{"formula": "N2Ta2Ti3Zr3", "sg": "No. 69", "xc": "HSE", "electronic density of states near the Fermi level (within about 0.4 eV) [states/eV per atom]": 0.522}
{"formula": "Te2Zr", "sg": "No. 12", "xc": "HSE", "electronic density of states near the Fermi level (within about 0.4 eV) [states/eV per atom]": 0.251}
{"formula": "Ca2PtPd3Al4", "sg": "P-4m2", "xc": "r²SCAN+rVV10", "electronic density of states near the Fermi level (within about 0.4 eV) [states/eV per atom]": 0.450}
{"formula": "HfTiN2", "sg": "I41/amd", "case": "neutral Ti vacancy, 32-atom cell", "xc": "OFR2", "electronic density of states near the Fermi level (within about 0.4 eV) [states/eV per atom]": 0.356}
{"formula": "Au8Ca2Sn", "sg": "No. 2", "case": "neutral interstitial Ca, supercell of 33 atoms", "xc": "r²SCAN", "remark": "doubtful: the cell, or its vacuum, may be too small for this result", "electronic density of states near the Fermi level (within about 0.4 eV) [states/eV per atom]": 0.287}
{"formula": "Al4CuNi3", "sg": "No. 229", "case": "neutral Al antisite on the Cu site, supercell of 32 atoms", "xc": "HSE", "electronic density of states near the Fermi level (within about 0.4 eV) [states/eV per atom]": 0.226}
{"formula": "CoInRhSc", "sg": "No. 216", "case": "Ga incorporated on the In sublattice, on 1 of 8 sublattice sites", "xc": "optB88-vdW", "electronic density of states near the Fermi level (within about 0.4 eV) [states/eV per atom]": 0.479}
{"formula": "IrPt3", "sg": "No. 221", "case": "neutral Ir vacancy, supercell of 32 atoms", "xc": "r²SCAN+SOC", "electronic density of states near the Fermi level (within about 0.4 eV) [states/eV per atom]": 1.349}